low-density amorphous InGaZnO4 (5.53 g/cm³), Zn atom (with a share of the trapped electrons; neighbours O at 1.88 and 2.10 Å; nearest metal Ga at 2.50 Å; 1.52 Å from the defect) at an O vacancy (charge 0; the missing O was bonded to 2 In, 1 Ga and 1 Zn; nearest metals Zn at 1.5 Å, Ga at 1.6 Å, In at 2.3 Å, In at 2.6 Å and Zn at 3.8 Å) | r2SCAN meta-GGA (remark: a learned potential made the glass) | gain ΔNs in sphere-integrated s-state occupation, referenced to the same atom in the defect-free system 0.06